Computed values

crystal  symmetry  theory  resistivity anisotropy ρ_max/ρ_min  electron-phonon resistivity at 300 K along the direction of highest conductivity [μΩ·cm]  square-wire resistivity ρ (w = 8 nm, T = 300 K) [μΩ·cm]  Drude scattering time τ at 300 K [fs]  ħω_p (PBEsol) [eV]  phonon-limited electrical resistivity at 77 K from the Ziman formula [μΩ·cm]
Th2Tl  I4/mcm  DFT-PBEsol  1.62  29.95  43.2  9.1  3.65  9.20
YbPd2Ge2  I4/mmm  DFT-PBEsol  1.43  24.08  34.6  7.5  4.66  6.34